tetragonal BaCo2B2 (I4/mmm)
functional: DFT (PBEsol)
lowest zone-centre optic mode frequency (negative when imaginary): 97.37 1/cm

hexagonal Sr2LaAg6 (P6/mmm)
functional: DFT (PBEsol)
lowest zone-centre optic mode frequency (negative when imaginary): 54.06 1/cm

MgZr2Ir3 (P4/mmm)
functional: PET-OMat-S (machine-learned potential)
lowest zone-centre optic mode frequency (negative when imaginary): 78.02 1/cm

tetragonal CaRuP (P4/nmm)
functional: PET-OMAD-S (machine-learned potential)
lowest zone-centre optic mode frequency (negative when imaginary): 150.5 1/cm

monoclinic Ga4Se3S (C2/m)
functional: rVV10
lowest zone-centre optic mode frequency (negative when imaginary): 17.87 1/cm

TiFeSi (Pnma)
functional: DFT (PBEsol)
lowest zone-centre optic mode frequency (negative when imaginary): 125.1 1/cm

rhombohedral Y2TeS (R3m)
functional: DFT (PBEsol)
lowest zone-centre optic mode frequency (negative when imaginary): 127.8 1/cm

rhombohedral Y3Sc2 (R-3m)
functional: PET-OMat-S (machine-learned potential)
lowest zone-centre optic mode frequency (negative when imaginary): 43.51 1/cm

tetragonal LaSc2Ni (P4/mmm)
functional: DFT (PBEsol)
lowest zone-centre optic mode frequency (negative when imaginary): 81.22 1/cm

Ti2MoMn3 (P4/mmm)
functional: PET-OMat-S (machine-learned potential)
lowest zone-centre optic mode frequency (negative when imaginary): 104.3 1/cm

cubic Mg2NiCu (Fm-3m)
functional: DFT (PBEsol)
lowest zone-centre optic mode frequency (negative when imaginary): 114.2 1/cm

tetragonal Mo4Cr3 (I4/mmm)
functional: PET-OMat-S (machine-learned potential)
lowest zone-centre optic mode frequency (negative when imaginary): 81.27 1/cm